r²SCAN gives ordered BaGe0.5Si0.5 in #38 an average partial charge on barium by Bader partitioning of 1.13 e, an average partial charge on germanium by Bader partitioning of -1.18 e and an average partial charge on silicon by Bader partitioning of -1.07 e.
r²SCAN predicts that NiRh3Al4 in P4/mmm has an average partial charge on nickel by Bader partitioning of -1.69 e, an average partial charge on rhodium by Bader partitioning of -2.13 e and an average partial charge on aluminum by Bader partitioning of 2.02 e.
r²SCAN gives CaFeNiGe2 in I-4m2 an average partial charge on calcium by Bader partitioning of 1.40 e, an average partial charge on iron by Bader partitioning of 0.22 e, an average partial charge on nickel by Bader partitioning of -0.31 e and an average partial charge on germanium by Bader partitioning of -0.65 e.
r²SCAN predicts that Tl2Ag2PdO6 in C2/m has an average partial charge on thallium by Bader partitioning of 1.55 e, an average partial charge on silver by Bader partitioning of 0.61 e, an average partial charge on palladium by Bader partitioning of 1.50 e and an average partial charge on oxygen by Bader partitioning of -0.97 e.
r²SCAN+rVV10 predicts that Rb2TiTeSeS in C2/m has an average partial charge on rubidium by Bader partitioning of 0.82 e, an average partial charge on titanium by Bader partitioning of 1.66 e, an average partial charge on tellurium by Bader partitioning of -1.05 e, an average partial charge on selenium by Bader partitioning of -1.09 e and an average partial charge on sulfur by Bader partitioning of -1.15 e.
r²SCAN predicts that La3CuGa10 in #47 has an average partial charge on lanthanum by Bader partitioning of 1.45 e, an average partial charge on copper by Bader partitioning of -0.38 e and an average partial charge on gallium by Bader partitioning of -0.40 e.
r²SCAN+U predicts that LiUBr5 in #15 has an average partial charge on lithium by Bader partitioning of 0.90 e, an average partial charge on uranium by Bader partitioning of 2.28 e and an average partial charge on bromine by Bader partitioning of -0.64 e.
r²SCAN+rVV10 gives BaSbP in #11 an average partial charge on barium by Bader partitioning of 1.31 e, an average partial charge on antimony by Bader partitioning of -0.48 e and an average partial charge on phosphorus by Bader partitioning of -0.83 e.
r²SCAN gives Zr3Rh4Si4 in #71 an average partial charge on zirconium by Bader partitioning of 1.66 e, an average partial charge on rhodium by Bader partitioning of -1.08 e and an average partial charge on silicon by Bader partitioning of -0.16 e.
r²SCAN gives Mn3Al4Si2 in #5 an average partial charge on manganese by Bader partitioning of -0.98 e, an average partial charge on aluminum by Bader partitioning of 1.28 e and an average partial charge on silicon by Bader partitioning of -1.10 e.
r²SCAN predicts that Sc8AsP3Se4 in #166 has an average partial charge on scandium by Bader partitioning of 1.66 e, an average partial charge on arsenic by Bader partitioning of -1.80 e, an average partial charge on phosphorus by Bader partitioning of -1.93 e and an average partial charge on selenium by Bader partitioning of -1.42 e.
r²SCAN predicts that AuSb2As in Cm has an average partial charge on gold by Bader partitioning of -0.49 e, an average partial charge on antimony by Bader partitioning of 0.42 e and an average partial charge on arsenic by Bader partitioning of -0.34 e.
r²SCAN predicts that Y2Ag2Sn3 in #63 has an average partial charge on yttrium by Bader partitioning of 1.61 e, an average partial charge on silver by Bader partitioning of -0.50 e and an average partial charge on tin by Bader partitioning of -0.74 e.
r²SCAN gives Ho3Pd2Ga9 in #71 an average partial charge on holmium by Bader partitioning of 1.53 e, an average partial charge on palladium by Bader partitioning of -0.83 e and an average partial charge on gallium by Bader partitioning of -0.32 e.
r²SCAN gives MnRuIrAl in #216 an average partial charge on manganese by Bader partitioning of 0.88 e, an average partial charge on ruthenium by Bader partitioning of -1.03 e, an average partial charge on iridium by Bader partitioning of -1.97 e and an average partial charge on aluminum by Bader partitioning of 2.12 e.
r²SCAN predicts that RaGaAlO4 in #150 has an average partial charge on radium by Bader partitioning of 1.68 e, an average partial charge on gallium by Bader partitioning of 1.92 e, an average partial charge on aluminum by Bader partitioning of 2.56 e and an average partial charge on oxygen by Bader partitioning of -1.54 e.